Computed values

According to PET-OMat-S (machine-learned potential), MnFePd2Ni4 [P4/mmm, #123] has a softest optical mode frequency at q = 0 (negative if unstable) of 124.9 cm⁻¹.

At the hybrid DFT (HSE06) level, Au2AgPd2Zn2 [C2/m, #12] shows a mean density of states in a window of roughly ±0.2 eV centred on EF of 0.240 states/eV per atom.

According to HSE06+D3(BJ), Bi6S2Te7 [C2/m, #12] ((100) biaxial strain, ε∥ = -4.5%, ε⊥ = 0) has a theoretical min. direct gap of 0.624 eV.

At the rev-vdW-DF2 level, GeSb6S10 [R-3m, #166] ((0001) biaxial strain, ε∥ = +3%, ε⊥ = 0) shows an E_strained − E_unstrained of 15.65 meV atom⁻¹ and an avg. in-plane stress (+ = tension) of 3.391 GPa.